Measurements on MnSe2 (Pa-3) find an ordered moment of 5 μB (cubic, for Mn, 4.2 K). Measurements on MnSe2 (P-3m1) find a saturation moment per atom of 1.3 μB (monolayer, film, approximate, MBE-grown on GaSe-seeded GaAs). At the r2SCAN meta-GGA level, pyrite-type MnSe₂ shows a largest atomic magnetic moment of 4.35 Bohr magnetons, a saturation magnetic polarisation J_s of 0.00 T and an energy of the lowest non-ferromagnetic order relative to the ferromagnetic state of -102.7 meV per magnetic atom.